Task: estimate the r²SCAN+U and PBEsol+U result for V4SiSe4S4 (F-43m).
Answer: electronic permittivity 11.2, ionic permittivity 1.76, refractive index 3.35, birefringence 0.088, reflectance below the gap 0.292 and electronic polarisability 48.6 Å³ per formula unit

Q: What does HSE06 give for SrCaSi2P4 (No. 82)?
A: The electronic permittivity is 8.24, the refractive index is 2.87, the birefringence is 0.166, the reflectance below the gap is 0.234 and the electronic polarisability is 30.2 Å³ per formula unit.

Task: estimate the r²SCAN result for lanthanum(III) molybdate (La2Mo3O12) (No. 15).
Answer: electronic permittivity 3.83, ionic permittivity 8.18, refractive index 1.96, birefringence 0.015, reflectance below the gap 0.105 and electronic polarisability 29.9 Å³ per formula unit

Q: What does r²SCAN give for Sr2InF7 (No. 14)?
A: The electronic permittivity is 2.33, the ionic permittivity is 5.70, the refractive index is 1.53, the birefringence is 0.009, the reflectance below the gap is 0.043 and the electronic polarisability is 10.2 Å³ per formula unit.

Q: What does HSE06 give for Ni(VO)2(PO4)2 (P21/c)?
A: The electronic permittivity is 3.63, the refractive index is 1.91, the birefringence is 0.196, the reflectance below the gap is 0.097 and the electronic polarisability is 18.9 Å³ per formula unit.

Q: What does HSE06 give for MgAlCrO4 (Imma)?
A: The electronic permittivity is 3.43, the refractive index is 1.85, the birefringence is 0.112, the reflectance below the gap is 0.089 and the electronic polarisability is 7.41 Å³ per formula unit.

Task: estimate the r²SCAN result for Li3Zn2SbO6 (No. 12).
Answer: electronic permittivity 3.57, ionic permittivity 15.4, refractive index 1.89, birefringence 0.151, reflectance below the gap 0.095 and electronic polarisability 12.7 Å³ per formula unit

Q: What does r²SCAN give for K2ZnO2 (No. 72)?
A: The electronic permittivity is 3.07, the ionic permittivity is 8.78, the refractive index is 1.75, the birefringence is 0.113, the reflectance below the gap is 0.075 and the electronic polarisability is 8.14 Å³ per formula unit.